PET-MAD-S 1.6 (machine-learned potential) gives InGa4AlAs6 in Pmm2, orthorhombic a min. optical phonon freq. at Γ (imag. as negative) of 47.44 cm^-1.
PET-MAD-S 1.6 (machine-learned potential) gives CaAg2S2 in P-3m1, trigonal a min. optical phonon freq. at Γ (imag. as negative) of 71.89 cm^-1.
PET-OMat-S (machine-learned potential) gives MgZn3Hg2Te6 in C2, monoclinic a min. optical phonon freq. at Γ (imag. as negative) of 24.41 cm^-1.
PET-OMAD-S (machine-learned potential) predicts that TaPb2 in Fddd has a min. optical phonon freq. at Γ (imag. as negative) of 43.65 cm^-1.
PET-MAD-S 1.6 (machine-learned potential) predicts that Cd2PbSiAs4 in I-42m, tetragonal has a min. optical phonon freq. at Γ (imag. as negative) of 48.59 cm^-1.
Stillinger-Weber (force field) gives CdHg2S2Se in R3m, rhombohedral a min. optical phonon freq. at Γ (imag. as negative) of 47.48 cm^-1.
HSE06+D3(BJ) predicts that C3H6N2S in P21/c (remark: doubtful: the cells may differ in a second way, such as a distortion that only some of them made, so their differences needn't come from the stated change) has a min. optical phonon freq. at Γ (imag. as negative) of -51.90 cm^-1.
SevenNet-0 (machine-learned potential) gives Ba2SrY3Ag3Sn3 in Imm2, orthorhombic a min. optical phonon freq. at Γ (imag. as negative) of 25.00 cm^-1.
HSE06 hybrid DFT predicts that BaAg2TlSe4 in I-42m, tetragonal has a min. optical phonon freq. at Γ (imag. as negative) of 43.67 cm^-1.
DFT (PBEsol) predicts that MnFe2In in P4/mmm, tetragonal has a min. optical phonon freq. at Γ (imag. as negative) of 139.2 cm^-1.
SevenNet-0+D3(BJ) (machine-learned potential) gives Al3InS4F4 in P3m1 a min. optical phonon freq. at Γ (imag. as negative) of 45.85 cm^-1.
PET-OMat-S+D3(BJ) (machine-learned potential) gives Hf3PtS2Se6 in P2/m a min. optical phonon freq. at Γ (imag. as negative) of -41.55 cm^-1.